First-principles data

## F-covered α-cristobalite SiO2(101) (F coverage = 4.9 nm⁻²), Zr atom (in C6H18N3Zr; bonded to 3 N, and to F and O of the surface) of reacted Zr(NMe2)4 (split into C6H18FN3Zr (with F from the slab, on O and Si) and C2H6N (on Si)), adsorbed at a surface density of 0.61 × 10¹⁴ per cm²
PBEsol ΔSCF on r2SCAN+rVV10 geometries results
remark: not checked against measurements; other products may be lower; less sure for a transition metal in a compound
core-level Zr 3d5/2 binding-energy shift (relative to Zr bonded to 4 N in gaseous Zr(NMe2)4): 2.21 eV

## clean m-HfO2(001), Zr atom (bonded to 4 Cl, and to 2 O of the surface) of intact adsorbed ZrCl4, adsorbed at a surface density of 0.95 × 10¹⁴ per cm²
HSE06 ΔSCF on r2SCAN+rVV10 geometries results
remark: not checked against measurements; the surface is metastable, as it has a lower form; partly dissociated, with a bond stretched by over 18%; a bond of the surface opens; less sure for a transition metal in a compound
core-level Zr 3d5/2 binding-energy shift (relative to Zr bonded to 4 Cl in gaseous ZrCl4): -1.73 eV

## hydroxylated (-111) face of monoclinic-phase ZrO2 bearing 4.5 bridging OH groups per square nanometer, surface Zr atom (bonded to 6 O, and to O of the adsorbate; 1.2 Å below the adsorbate-free surface's top heavy atom) beside the adsorbed product of the step (O)2Zr(NEtMe)2* + H2O → (O)2Zr(NEtMe)(OH)* + HNEtMe (earlier: Zr(NEtMe)4 binds at O-H and loses NEtMe as HNEtMe, then the grafted group loses NEtMe as HNEtMe to another O-H), adsorbed at a surface density of 0.75 × 10¹⁴ per cm²
r2SCAN ΔSCF on r2SCAN+rVV10 geometries results
remark: its lab check passed, but had no case like this; the product may have lower forms; less sure for a transition metal in a compound
core-level Zr 3d5/2 binding-energy shift (relative to the substrate's own line): 0.29 eV
initial-state part of the Zr 3d5/2 shift (relative to the substrate's own line): 0.24 eV
final-state (screening) part of the Zr 3d5/2 shift (relative to the substrate's own line): 0.05 eV

## (0001) surface of β-Si3N4 with 6.0 F/nm² and 6.0 NH/nm², Zr atom (in C6H18N3Zr; bonded to 3 N, and to F of the surface) of reacted Zr(NMe2)4 (split into C6H18FN3Zr (with F from the slab, with no bond to the surface) and C2H6N (on Si)), adsorbed at a surface density of 0.67 × 10¹⁴ per cm²
PBEsol ΔSCF on r2SCAN+rVV10 geometries results
remark: not checked against measurements; other products may be lower; less sure for a transition metal in a compound
core-level Zr 3d5/2 binding-energy shift (relative to Zr bonded to 4 N in gaseous Zr(NMe2)4): 0.78 eV

## bare TiN(100), Zr atom (in C9H17N2Zr; bonded to 2 N and 5 C, and to N of the surface) of the adsorbed product of the step ZrCp(NMe2)3 → Zr(C5H5)(NMe2)2* + NMe2*, coverage 0.86 per nm²
PBEsol ΔSCF on r2SCAN+rVV10 geometries results
remark: not checked against measurements; the program warned about the relaxation's electronic state; the product may have lower forms; less sure for a transition metal in a compound
core-level Zr 3d5/2 binding-energy shift (relative to Zr bonded to 3 N and 5 C in gaseous ZrCp(NMe2)3, after adding the adsorbate-free surface's work function): -2.41 eV

## uncovered (110) face of tungsten, Zr atom (bonded to 4 N) of intact adsorbed Zr(NMe2)4, adsorbed at a surface density of 0.88 × 10¹⁴ per cm²
r2SCAN ΔSCF on r2SCAN+rVV10 geometries results
remark: not checked against measurements; at best metastable, as a reacted form is lower; less sure for a transition metal in a compound
core-level Zr 3d5/2 binding-energy shift (relative to Zr bonded to 4 N in gaseous Zr(NMe2)4, after adding the adsorbate-free surface's work function): -0.55 eV
initial-state part of the Zr 3d5/2 shift (relative to Zr bonded to 4 N in gaseous Zr(NMe2)4, after adding the adsorbate-free surface's work function): 2.06 eV
final-state (screening) part of the Zr 3d5/2 shift (relative to Zr bonded to 4 N in gaseous Zr(NMe2)4, after adding the adsorbate-free surface's work function): -2.61 eV